First-principles data

Pt3Ag2 [P1], neutral Ag vacancy (site 2 of 4), 30-atom cell, Pt-rich | DFT-r2SCAN | defect formation energy 1.1 eV
Zr4CuNi [I422] | DFT-PBEsol | volume per atom 18 Å³/atom
Ca2Ni3O8 [C2/m], (110) surface, 5.0 Å film | DFT-PBEsol | ionisation energy 5.0 eV
In6NP5 [Pmm2], Fe substituting for In (site 4 of 4), 1 in 12 | DFT-PBEsol (remark: doubtful) | energy of substitution 1.3 eV
MgHf2Ga9 [P4/mmm], Ti substituting for Hf, 1 in 8 | DFT-HSE06 | D(E) averaged from about 0.4 eV below to about 0.4 eV above EF 0.348 states/eV per atom
manganese gallate [C2/m], (110) surface plane, 14.3-Å-thick slab | DFT-PBEsol (remark: not the ground state) | γ_surf 1.0 J/m^2
V7Pt [I4/mmm], point defect Nb_V (next to 4 Pt and 10 V), sublattice concentration 1/28 | BEEF-vdW | D(E) averaged from about 0.4 eV below to about 0.4 eV above EF 0.955 states/eV per atom
TaGe2 [P3212] | vdW-DF3-opt2 | D(E) averaged from about 0.4 eV below to about 0.4 eV above EF 0.322 states/eV per atom
Sc2IrCoGa4 [Amm2], (010) surface plane, 10.2-Å-thick slab | DFT-r2SCAN | workfunction 4.4 eV
Pt7PdGe2Si6 [Pm], neutral point defect v_Pt (site 2 of 7), 32-atom cell, chemical potentials of the pure elements | SOGGA (remark: doubtful: it includes the strain energy of another functional's geometry) | defect formation energy 2.6 eV
Ca3PdCu [P21/m] | PET-MAD-S 1.6 (machine-learned potential) | bulk modulus B 35 GPa
L12 TiCo3 [Pm-3m] | DFT-r2SCAN (remark: doubtful) | magnetic moment 0.7 Bohr magnetons per atom